Q: What does DFT-r2SCAN give for Y3Ag2Sn (Cmmm)?
A: The V<sub>zz</sub>(Ag) is -1.94 ×10²¹ V/m², the electric field gradient asymmetry η at the silver nucleus is 0.66, the V<sub>zz</sub>(Sn) is -3.91 ×10²¹ V/m² and the electric field gradient asymmetry η at the tin nucleus is 0.30.

Q: What does DFT-r2SCAN give for triclinic V<sub>2</sub>Ni<sub>5</sub>Rh<sub>2</sub> (P-1)?
A: The ρλ along the worst axis is 17.0 ×10⁻¹⁶ Ω m².

Q: What does r2SCAN+rVV10 give for orthorhombic SrSn<sub>3</sub>Sb<sub>4</sub> (Pnma)?
A: The number of electrons in occupied 5p states per Sb atom is 3.6 and the centre of gravity of the occupied Sb 5p states with respect to the Fermi energy is -2.83 eV.

Q: What does DFT-HSE06 give for monoclinic LiAgSc<sub>2</sub>Se<sub>4</sub> (P2/m)?
A: The computed energy gap is 1.86 eV.